orthorhombic YPd2Ga (001) in Pnma, 8.3 Å film | WC (remark: doubtful: it includes the strain energy of another functional's geometry) | surface energy γ 1.52 J m-2
cubic Nb3Au in Pm-3n, Bi atom occupying a Nb lattice site, 1 in 24 | DFT (PBEsol) | substitution energy E_sub 1.10 eV